Simulation summary

Crystal	System	Theory	Remark	Result
bcc Mo(110)/O/bcc Mo(110) junction with 44.5 O atoms per nm²	bottom-to-top order, close-packed directions parallel	RPBE	the same calculation in r2SCAN missed its lab check; an idealized interface; the parted faces rebuild; a small or negative work is unsure; a lower structure may exist	work of separation (at the weakest cut) -0.04 J/m²
the Σ11 (77-1)/(-5-57)[1-10] asymmetric tilt grain boundary in fcc Cu	-	r2SCAN	not checked against measurements; a lower structure may exist; the work of separation may be too high; may not be converged; may depend on the cell's size	work of separation 2.88 J/m²
bcc W(110)/Cl/bcc W(110) junction with 12.3 Cl atoms per nm²	bottom-to-top order, close-packed directions parallel	RPBE	the same calculation in r2SCAN missed its lab check; an idealized interface; a small or negative work is unsure; a lower structure may exist	work of separation (at the weakest cut) -0.03 J/m²
Σ89 (850)[001] symmetric tilt grain boundary in fcc Al	-	RPBE	not checked against measurements	work of separation 1.41 J/m²
[1-10] symmetric tilt grain boundary Σ67(337) in FCC Ir	-	RPBE	not checked against measurements; the work of separation may be too high; may not be converged	work of separation 3.89 J/m²